Calculated properties

compound	system	functional	remark	result
bare a-InGaZnO₄	Ga atom (in C4H10Ga; bonded to 2 C, and to 2 O of the surface) of reacted GaEt3 (split into C4H10Ga (on O) and C2H5 (on Ga)), adsorbate coverage of 0.86 per nm²	HSE06 ΔSCF on r2SCAN+rVV10 geometries	not checked against measurements; one small patch, and a learned potential made the glass; other products may be lower	core-level Ga 2p3/2 binding-energy shift (relative to Ga bonded to 3 C in gaseous GaEt3) -0.57 eV
bare GaN (101̄0) substrate	surface Ga atom (bonded to 3 N, and to F of the adsorbate; level with the adsorbate-free surface's top heavy atom) beside reacted HF (split into F (on Ga) and H (on N)), adsorbate coverage of 1.01 per nm²	r2SCAN ΔSCF on r2SCAN+rVV10 geometries	its lab check passed, but had no case like this; other products may be lower	core-level Ga 2p3/2 binding-energy shift (relative to the substrate's own line) 0.40 eV; initial-state part of the Ga 2p3/2 shift (relative to the substrate's own line) -0.17 eV; final-state (screening) part of the Ga 2p3/2 shift (relative to the substrate's own line) 0.57 eV